[rev-vdW-DF2] pseudomorphic W on bare WC(0001), ending in W (remark: the same calculation in r2SCAN+rVV10 missed its lab check on wetting): energy per atom to add ML 1, referenced to strain-free bulk metal (negative if wetting) = 0.54 eV, per-atom energy of added monolayer 2 with the unstrained bulk metal as zero = 0.15 eV, per-atom energy of added monolayer 3 with the unstrained bulk metal as zero = 0.33 eV, change in surface energy on adding the first monolayer, relative to the bulk metal = 1.18 J/m2, binding energy per atom of the first monolayer relative to free atoms (positive = bound) = 8.19 eV